DFT results

r²SCAN+rVV10 gives Be1 Hg1 Te2 in P-4m2 a net magnetization of 0.0 μB per atom.
RPBE predicts that the (010) surface plane of orthorhombic Cs<sub>2</sub>PtAu<sub>2</sub> in Cmce (slab: large) (remark: relaxed again to a b axis 11% longer than its try's) has a ΔE_H (RPBE) of 0.05 eV, a ΔE<sub>ads</sub>(CO) at the RPBE level of -0.96 eV and an E<sub>ads</sub>(H) − E<sub>ads</sub>(CO) (RPBE) of 1.02 eV.
r²SCAN gives the (201) surface plane of tetragonal Th<sub>2</sub>FeIr<sub>5</sub>B<sub>2</sub> in P4/mbm a workfunction of 3.4 eV.
r²SCAN gives trigonal Sr<sub>9</sub>Lu<sub>3</sub>ScGa<sub>2</sub>O<sub>18</sub> in P-3c1 a rigidity modulus of 65 GPa and a Young modulus of 164 GPa.
r²SCAN gives monoclinic Ba<sub>5</sub>PtAuAl<sub>18</sub> in Cm a heat of formation of -0.4 eV per atom.
r²SCAN gives Cs8Zr4Ti6Si6O35Te in P1 a mean atomic volume of 17 Å^3/atom.
HSE predicts that triclinic LiY<sub>7</sub>Cu<sub>16</sub>O<sub>32</sub> in P1 has a mass density of 5.94 g cm⁻³ and an energy relative to the most stable decomposition products of 47 meV atom⁻¹.
r²SCAN gives hexagonal NaBaV<sub>3</sub>O<sub>9</sub> in P-6c2 a mass density of 3.20 g cm⁻³, an energy relative to the most stable decomposition products of 54 meV atom⁻¹ and an E<sub>coh</sub> per atom of 5.70 eV per atom.
r²SCAN predicts that the (001) surface plane of tetragonal NaNi<sub>2</sub>Ge<sub>2</sub> in I-42m (nonmagnetic calculation) has an E<sub>surf</sub> of 1.0 J/m^2.
r²SCAN gives Dy3(SeO3)4F in P63mc a mass density of 5.36 g cm⁻³ and an energy relative to the most stable decomposition products of -6 meV atom⁻¹.
HSE gives MgSb2S4 in Pnma a calculated direct gap E<sub>g</sub>^dir of 1.96 eV, a mass density of 4.01 g cm⁻³ and an energy relative to the most stable decomposition products of 31 meV atom⁻¹.
r²SCAN predicts that TaWMoRe in F-43m has a mean formation energy of a set of vacancies of 2.23 eV.
r²SCAN+rVV10 gives triclinic Hg<sub>11</sub>MoTe<sub>4</sub>S<sub>8</sub> in P1 a rigidity modulus of 9 GPa and a Young modulus of 26 GPa.
r²SCAN+rVV10 gives the (112) surface plane of tetragonal Be<sub>2</sub>InPN<sub>4</sub> in I-42m (remark: may be polar) an E<sub>surf</sub> of 2.5 J/m^2.
PBEsol, at the ground state's structure predicts that monticellite (CaMgSiO<sub>4</sub>) in Pnma has an estimated E<sub>C</sub> − E_5d(Ce³⁺) of 0.63 eV.
r²SCAN gives tetragonal CrFe<sub>3</sub>As<sub>4</sub> in P-42m (remark: the magnetic order is undecided) a maximum local magnetic moment of 2.89 μB, a saturation magnetization of 0.41 T, a spin polarization ratio at the Fermi energy (absolute value) of 27 % and an energy gain of the FM state over the most stable alternative spin configuration of -49 meV per magnetic atom.
derived from HSE06, and from the study of a defect (r²SCAN, against HSE06's band edges) predicts that interstitial H in orthorhombic Ba2SiO4 in Pnma has an E<sub>form</sub>(H⁺) at the H donor level of 2.26 eV.
r²SCAN+U+rVV10 predicts that Fe(NO3)F in Pna21 has a maximum local magnetic moment of 3.35 μB, a saturation magnetization of 0.00 T and an energy gain of the FM state over the most stable alternative spin configuration of -23.7 meV per magnetic atom.
r²SCAN gives the (221) surface of TaNb in P42/mmc an E<sub>surf</sub> of 2.6 J/m^2.
r²SCAN gives orthorhombic CaTi<sub>4</sub>O<sub>6</sub> in Cmcm a rigidity modulus of 96 GPa and a Young modulus of 248 GPa.
HSE gives monoclinic AgCdIn<sub>2</sub>V<sub>3</sub>O<sub>12</sub> in C2/c a calculated direct gap E<sub>g</sub>^dir of 3.76 eV.
r²SCAN predicts that tetragonal CaNi<sub>4</sub>As<sub>2</sub> in P4<sub>2</sub>/mnm has a mean atomic volume of 14 Å^3/atom.
r²SCAN gives trigonal Mg<sub>2</sub>Ta<sub>2</sub>Mo<sub>3</sub>Si<sub>2</sub>N<sub>10</sub> in P3m1 a net magnetization of 0.0 μB per atom.
r²SCAN gives monoclinic La<sub>2</sub>YTa<sub>3</sub>O<sub>12</sub> in C2/c a heat of formation of -3.5 eV per atom.
r²SCAN gives Mo5As4 in I4/m a heat of formation of -0.3 eV per atom.
r²SCAN gives the (107) surface plane of tetragonal Ag<sub>4</sub>Zn<sub>3</sub> in I4/mmm a workfunction of 4.5 eV.
HSE06+D3 gives CsLiZn3Al2Te7 in P2221 a heat of formation of -0.7 eV per atom.
r²SCAN+rVV10 predicts that orthorhombic Mg<sub>2</sub>InAsTe<sub>2</sub> in Cmc2<sub>1</sub> has a rigidity modulus of 16 GPa and a Young modulus of 43 GPa.
r²SCAN gives orthorhombic HfGe in Pnma a heat of formation of -0.7 eV per atom.
the study of doping limits (r²SCAN, against HSE06's band edges) predicts that triclinic ordered ZnZr<sub>0.5</sub>Ti<sub>0.5</sub>N<sub>2</sub> in P1 has a p-type Fermi-level pinning energy above the valence-band maximum of 1.16 eV, an n-type doping limit below the conduction band minimum of 0.88 eV and a minimum of the electron and hole doping limits of 0.88 eV.
r²SCAN+rVV10 gives rhombohedral MoGa<sub>6</sub>Al<sub>7</sub>Sb<sub>6</sub>As<sub>7</sub>S in R3 a maximum local magnetic moment of 2.44 μB, a saturation magnetization of 0.00 T and an energy gain of the FM state over the most stable alternative spin configuration of -6 meV per magnetic atom.
r²SCAN predicts that orthorhombic DyRuSiB in P2<sub>1</sub>2<sub>1</sub>2<sub>1</sub> has a heat of formation of -0.7 eV per atom.